Calculated properties

compound  system  method  remark  result
amorphous SiO2 with 4.1 OH/nm²  reaction O-H* + Ru(EtCp)2 → O-Ru(EtCp)* + EtCpH (Ru(EtCp)2 = bis(ethylcyclopentadienyl)ruthenium) at a full inhibitor layer of hexamethyldisilazane (bound by SiMe3(NHSiMe3) + H* → SiC3H9* + SiC3H11N; 2.8 per nm²), less one molecule per cell,, A = 1.45 nm², P = 10 Pa  transition-state theory on r2SCAN+rVV10  not checked against measurements; one patch of a glass that a learned potential made; the slab has a lower form; with estimated vibrations  log10 of the prefactor of desorption of the gaseous product in s⁻¹ (250 °C) 20.5
ZnO(0001) (wurtzite, hydroxylated, bridging OH 5.6/nm²)  reaction O-H* + Ru(EtCp)2 → O-Ru(EtCp)* + EtCpH (Ru(EtCp)2 = bis(ethylcyclopentadienyl)ruthenium) at a full inhibitor layer of aniline (bound by aniline + OH* → C6H6N* + H2O; 4.9 per nm²), surface cell area 1.44 nm²  rev-vdW-DF2//r2SCAN+rVV10  not checked against measurements; from a constrained structure, not a true saddle; the polar slab has an unscreened field  transition-state energy (relative to the separated reactants) 8.96 eV; activation barrier (from the adsorbed state) 9.64 eV; shift of the transition-state energy by the inhibitor (inhibited less uninhibited surface, each at its best site) 7.94 eV